DFT results

ωB97M-V//r²SCAN+rVV10 run on N₂H₄/Ge(100)-(2×1)-H (one H bonded to each dimer atom), molecularly adsorbed at 0.78 per nm² (remark: not checked against measurements) finished: E_slab+ads − E_slab − E_ads,free = -0.35 eV
ωB97M-V without VV10//ωB97X-D3(BJ) run on gaseous SnOF2, name: difluorooxotin finished: dipole moment = 1.08 D
r²SCAN-D4//ωB97X-D3(BJ) run on gas-phase dissociation TeH(OEt) → TeH + OEt (remark: not checked against measurements; a structure keeps a stray imaginary mode) finished: bond cleavage energy at 0 K = 1.82 eV
DFT-PBEsol run on a single Cu adatom on Ti(0001) under 1.5% of biaxial tension (remark: the same calculation in r2SCAN+rVV10 missed its lab check on metal adatoms) finished: adatom adsorption energy, E_ads = E(slab+atom) − E(slab) − E(atom) = -3.861 eV